Computed values

When AlP(110) [F-43m]/YF3(010) [Pnma] is calculated with r2SCAN+rVV10 with HSE06 band edges, the valence offset (film less substrate) is 5.66 eV and the conduction offset (film less substrate) is -2.39 eV.